Calculated properties

Compound & System & Method & Remark & Weakening of adsorption relative to the clean surface (positive if weaker) [eV] \\
\hline
CH₃CH₂I(ads) on C₆H₆-precovered Mo(110) with a C₆H₆ areal density of 1.7 × 10^14 cm⁻² & slab cell with a surface area of 1.75 nm² & optB88-vdW//rev-vdW-DF2 & the same calculation in rev-vdW-DF2 missed its lab check on clean surfaces; the clean surface's cell may differ in width & 0.07 \\
BH3 adsorbed on Ru(0001) precovered with 1.3 hfac per nm² & 1.59 nm² cell, hfac: hexafluoroacetylacetonate & RPBE//rev-vdW-DF2 & the same calculation in rev-vdW-DF2 missed its lab check on clean surfaces; the clean surface's cell may differ in width & -0.03 \\
CH3 adsorbed on Rh(111) precovered with 1.9 (MeCp) per nm² & 1.57 nm² cell & RPBE//rev-vdW-DF2 & the same calculation in rev-vdW-DF2 missed its lab check on clean surfaces; the clean surface's cell may differ in width & -0.03 \\
CH₂CH₂I adsorbed on the Ir(111) surface with 1.9 preadsorbed EtCp ligands per nm² & slab cell with a surface area of 1.61 nm² & rev-vdW-DF2 & this method missed its lab check on clean surfaces; the clean surface's cell may differ in width & 0.28 \\